W4S5Se3 (space group Pm, monoclinic) (under biaxial strain of +3% in the (001) plane) was studied in PBE+D3(BJ), where its electron effective mass equals 0.44 m0.
Within GLLB-SC, Sn3SiO8 (space group Cmmm, orthorhombic) (under biaxial strain of +2% in the (100) plane) is found to have an electron effective mass of 0.25 m0.
Within DFT (PBE), magnesium cadmium zinc oxide (MgCdZn4O6) (space group P3m1, trigonal) is found to have an electron effective mass of 0.15 m0.
Within r2SCAN meta-GGA, cesium cadmium chloride (Cs3CdCl5) (space group I4/mcm, tetragonal) is found to have an electron effective mass of 0.54 m0.
Within revPBE+D3(BJ), AlGa2BAs4 (space group Pm, monoclinic) is found to have an electron effective mass of 0.20 m0.
Within DFT (PBE), yttrium scandium indium nitride (YSc2In2N5) (space group R-3m, rhombohedral) is found to have an electron effective mass of 0.35 m0.
Re2O4Cl5 (space group P1, triclinic) (under biaxial strain of -0.75% in the (001) plane) was studied in r²SCAN+rVV10 (remark: doubtful), where its electron effective mass equals 4.42 m0.
barium cadmium phosphide (BaCd2P2) (space group P-3m1, trigonal) (under biaxial strain of +0.8% in the (0001) plane) was studied in DFT (PBE) (remark: doubtful), where its electron effective mass equals 0.14 m0.